Simulation summary

LaCl$_{3}$(10-10), reaction La* + 3 Cl* + 2 Hdmae(g) → La vacancy + LaCl(dmae)2(g) + 2 HCl(g) (dmae = 2-dimethylaminoethoxide) at a top La atom (originally bonded to 8 Cl), 1.96 nm² supercell by HSE06-D3(BJ)//r²SCAN+rVV10 (remark: r2SCAN+rVV10 missed its lab check on which materials etch) → net reaction energy per atom removed 5.07 eV
zincblende GaAs (F-43m, cubic), Ta at an interstitial site, charge +1, spin 1, about C3v symmetry, nucleus: Ga with 4 As at 2.39 to 2.61 Å and 1 Ta at 2.52 Å, 2.52 Å from the atom with the most spin by hybrid DFT (HSE06) (remark: the isotropic part lacks core polarization) → smallest-magnitude principal value of the ⁶⁹Ga hyperfine tensor -129 MHz, intermediate-magnitude principal value of the ⁶⁹Ga hyperfine tensor -129 MHz, largest-magnitude principal value of the ⁶⁹Ga hyperfine tensor -129 MHz
decomposition of surface-bound Ni(PF$_{3}$)$_{3}$ to surface-bound Ni(PF$_{3}$)$_{2}$ and PF$_{3}$ on aluminum-terminated Ni$_{2}$Al$_{3}$(10-11) by harmonic transition-state theory on RPBE//rev-vdW-DF2 (remark: no saddle was found on the path) → log10 of the rate constant of the forward reaction in s⁻¹ at 200 °C 11.0, log10 of the rate constant of the forward reaction in s⁻¹ at 300 °C 11.4, log10 of the rate constant of the forward reaction in s⁻¹ at 400 °C 11.7
3-atom tin cluster supported on monolayer HfS$_{2}$ in the 1T phase, lowest-energy isomer identified, without surface reaction by rev-vdW-DF2 (remark: the same calculation in r2SCAN+rVV10 missed its lab check) → cluster binding energy per atom vs. separated adatoms on the surface (positive = bound) 0.15 eV, single-atom removal energy, referenced to an isolated adatom on the surface 0.63 eV
amorphous In-Ga oxide (In:Ga = 2:1), O atom (bonded to 2 In and 1 Ga; to 4 In without the defect; 3.55 Å from the defect) at interstitial H (charge -1; as a hydroxyl; nearest metals In at 2.4 Å, In at 2.5 Å, In at 2.5 Å, In at 2.6 Å and Ga at 3.0 Å) by DFT (r2SCAN) (remark: such values missed their lab check; a learned potential made the glass; metals trap two of the electrons, and in HSE06 such forms are almost never as stable as charge +1; includes a lasting rearrangement of the glass) → ¹⁷O C_Q 4.39 MHz, quadrupolar asymmetry parameter η$_{Q}$ 0.09
a-InGaZnO (In:Ga:Zn = 1:4:1), Ga atom (bonded to 4 O; 3.89 Å from the defect) at interstitial H (charge -1; as a hydroxyl; nearest metals Zn at 2.4 Å, Ga at 2.4 Å, Ga at 2.4 Å, Ga at 2.5 Å and Ga at 2.7 Å) by HSE06 on r²SCAN geometries (remark: such values missed their lab check; a learned potential made the glass; metals trap two of the electrons, and in HSE06 such forms are almost never as stable as charge +1; includes a lasting rearrangement of the glass) → ⁷¹Ga quadrupole coupling constant (C_Q) -21.7 MHz
anatase TiO$_{2}$ (I4$_{1}$/amd, tetragonal), Ni substituting for Ti, charge -2, spin 1, about D2d symmetry, nucleus: Ti with 6 O at 1.83 to 2.00 Å, 3.74 Å from the atom with the most spin, mean of 4 alike by hybrid DFT (HSE06) (remark: not checked against measurements) → e²qQ/h of ⁴⁷Ti -22.1 MHz, electric field gradient asymmetry parameter 0.27
yttrium aluminum garnet (Y$_{3}$Al$_{5}$O$_{12}$), Li substituting for Al, at the 24d position, 4 × O at ⟨d⟩ = 1.77 Å by r²SCAN with HSE06 band edges + a polaron self-interaction correction → zero-phonon line energy E$_{ZPL}$ for capture of an electron by the defect with charge -1 4.11 eV, lattice relaxation energy for electron capture by the -1 charge state 1.31 eV, average phonon energy ⟨ħω⟩ for electron trapping at a defect of charge -1 62 meV, lower-bound estimate of the Huang–Rhys parameter S for electron trapping in charge state -1 21.1, classical electron capture barrier ΔE$_{b}$ (initial charge -1) 1.50 eV, luminescence band width at 300 K for capture of an electron by the defect with charge -1 0.73 eV
AlN(10-10) (clean surface), C atom (bonded to H and 2 C, and to N of the surface) of intact adsorbed Ru(EtCp)2, coverage 0.59 × 10¹⁴ cm⁻² by HSE06 ΔSCF on r²SCAN+rVV10 geometries (remark: not checked against measurements; partly dissociated, with a bond stretched by over 18%) → core-level C 1s binding-energy shift (relative to C bonded to H, 2 C and Ru in gaseous Ru(EtCp)2, 1.43, 1.43 and 2.18 Å from its heavy neighbours) 0.87 eV
4H-polytype SiC(0001) with every topmost Si atom bearing one OH, ordered monolayer of the silanetriol C11H26O4Si (O-H* + R-Si(OH)3 → O-Si(OH)2R* + H2O, R = 11-hydroxyundecyl) by r²SCAN+rVV10 on rev-vdW-DF2 geometries (remark: this kind of calculation missed its lab check; on the hexagonally stacked one of this polytype's two terraces; the silanes aren't cross-linked) → SAM packing density with the lowest energy per adsorbate (3.49 vs 4.07 vs 4.88) 4.07 molecules/nm²
F-terminated Si(100)-(2×1) (one F per dimer atom), one impact of a neutral 75 eV Ar atom, 0° incidence, line of flight 1.31 Å from Si located 2.5 Å under the top and 0.63 Å from Si located 3.9 Å under the top, surface temperature 0 K, depths relative to the host's highest atom, below positive by r²SCAN molecular dynamics (remark: one trajectory, not a mean) → total kinetic energy of the slab atoms after 550.6 fs 2.74 eV
HfSiO$_{4}$ (I4$_{1}$/amd, tetragonal), K substituting for Si by DD-RSH-CAM → (2+/3+) charge transition level above the VBM 2.07 eV, (2+/3+) charge transition level below the CBM 6.83 eV, (1+/2+) charge transition level above the VBM 2.42 eV, (1+/2+) charge transition level below the CBM 6.47 eV, (0/1+) charge transition level above the VBM 3.23 eV, (0/1+) charge transition level below the CBM 5.66 eV